{"formula": "CdPb5Se6", "sg": "C2/m", "xc": "DFT-PBEsol", "remark": "doubtful", "mean high-frequency relative permittivity": 20.38, "direction-averaged n(0)": 4.514}
{"formula": "ScBiAs2O8", "sg": "Pnc2", "xc": "GAM", "mean high-frequency relative permittivity": 4.738, "direction-averaged n(0)": 2.177}
{"formula": "HgNa2Br2Cl2", "sg": "Cmmm", "xc": "DFT-r2SCAN", "mean high-frequency relative permittivity": 3.222, "direction-averaged n(0)": 1.795}
{"formula": "Cu2LuLaO2Se2", "sg": "P4mm", "case": "under biaxial strain of +1% in the (100) plane", "xc": "DFT-PBEsol", "remark": "doubtful", "mean high-frequency relative permittivity": 8.602, "direction-averaged n(0)": 2.933}
{"formula": "BiMg2Sr4AsSb2", "sg": "Pm", "xc": "DFT-PBEsol", "remark": "doubtful", "mean high-frequency relative permittivity": 11.13, "direction-averaged n(0)": 3.336}
{"formula": "zinc blende beryllium sulfide", "sg": "F-43m", "case": "at 4.5 GPa", "xc": "DFT-r2SCAN", "mean high-frequency relative permittivity": 5.011, "direction-averaged n(0)": 2.239, "refractive index difference n_e − n_o": 0.000}
{"formula": "GaAlCu2STe3", "sg": "P1", "xc": "DFT-PBEsol", "remark": "doubtful", "mean high-frequency relative permittivity": 11.40, "direction-averaged n(0)": 3.376}
{"formula": "NaAg2ScCl6", "sg": "R-3", "case": "-2% uniaxial strain along [1-100]", "xc": "r2SCAN+D3(BJ)", "mean high-frequency relative permittivity": 3.459, "direction-averaged n(0)": 1.860}
{"formula": "Ga2Ca3As4", "sg": "C2/c", "case": "in the Ca3Ga2P4 lattice", "xc": "DFT-r2SCAN", "remark": "doubtful", "mean high-frequency relative permittivity": 9.815, "direction-averaged n(0)": 3.133}
{"formula": "Zn3CdSeTe3", "sg": "R3m", "case": "at 2 GPa", "xc": "DFT-PBEsol", "remark": "doubtful", "mean high-frequency relative permittivity": 8.676, "direction-averaged n(0)": 2.946}
{"formula": "CsHO", "sg": "Cmc21", "xc": "DFT-PBEsol", "remark": "doubtful: it relaxed to a cell whose proportions differ from the given one's by over 8%", "mean high-frequency relative permittivity": 3.120, "direction-averaged n(0)": 1.766}
{"formula": "BaZrO3 (barium zirconate)", "sg": "R-3", "xc": "DFT-PBEsol", "mean high-frequency relative permittivity": 4.284, "direction-averaged n(0)": 2.070, "refractive index difference n_e − n_o": -0.081, "experimental value": "BaZrO3 (Pm-3m): electronic permittivity 4"}